PET-OMat-S (machine-learned potential) run on β-Si3N4 (P63/m), (0001) surface, 4.4 Å film finished: surface energy σ = 2.82 J/m^2; vs measured: Si3N4 (phase not stated): mean surface energy 1.8 J/m² (clean powder)
PBEsol run on orthorhombic Fe3Co3IrIn (Pmmm) finished: average bond length from Co to its 8 closest atoms = 2.528 Å
r2SCAN run on NiAs-type PtSn (P6_3/mmc), neutral Pt vacancy, periodic cell with 32 atoms finished: DOS within ~0.4 eV of EF = 0.362 states/eV per atom
r2SCAN run on monoclinic Si2GeS6 (C2) (remark: doubtful: it includes the strain energy of another functional's geometry) finished: heat of formation = -0.53 eV atom⁻¹
r2SCAN+rVV10 run on monoclinic Ge4SSe2Te (Pm), Bi substituting for Te, substitution level 1/4 finished: lattice parameter a = 4.520 Å, lattice constant b = 3.832 Å, unit cell dimension c = 11.15 Å, ⟨d⟩ from the doped site to its 3 NNs = 2.808 Å, lattice volume change on a per-atom basis = 0.013 %
PBEsol run on rhombohedral NiPtF6 (R-3), neutral H interstitial defect, periodic cell with 32 atoms finished: net magnetic moment of the simulation cell (spin only) = 7 μ_B, largest atomic spin magnetic moment = 1.618 μ_B
HSE06 run on 2H-WSe2 (P6_3/mmc), vanadium substituting for W, 12.5% V-doped, under -0.5% (0001) epitaxial strain finished: theoretical HOMO-LUMO energy gap ΔEHL = 0.000 eV
SevenNet-l3i5+D3(BJ) (machine-learned potential) run on monoclinic Ga3SeS2 (C2/m) finished: lowest optical phonon frequency at Γ (imaginary shown as negative) = 52.49 cm^-1